Simulation summary

- GeO5Sb2 in Cmc2_1: a calculation of effective masses (r2SCAN on PBE0's structure, without spin-orbit coupling) magnitude of the exchange splitting of the valence band edge 0.00 eV
- Al2Lu3O9Sm in P2_1/c: HSE06 (remark: 4f levels left out) calculated Eg 5.78 eV
- O12Si5Zn2 in P2_1, (100) face: r2SCAN surface energy σ 0.92 J/m²
- Ru3Sc2V in P6_3/mmc: r2SCAN (remark: the magnetic order is undecided) total magnetic moment per atom 0.00 μ_B/atom
- B6NbScTi in P-6m2: r2SCAN line resistivity at 8 nm linewidth and 300 K (square cross-section, r2SCAN) 31.2 μΩ cm
- CsP2S6Sc in P312: an independent-particle absorption spectrum (r2SCAN+rVV10, shifted to HSE06's gap) long-wavelength birefringence in the independent-particle approximation 0.193, spread in the absorption edge across light polarizations 0.00 eV, index of refraction n(λ → ∞) at the independent-particle level 2.12, independent-particle electronic dielectric constant 4.50, calculated blueshift of the optical absorption onset from the electronic band gap 0.07 eV
- Hf12Li3MgN16 in C2/m: r2SCAN, from the optical spectrum Drude plasma energy ħω_p 4.04 eV
- BaLaO9Si3Tl in P-1: r2SCAN average volume per atom 15.3 Å³/atom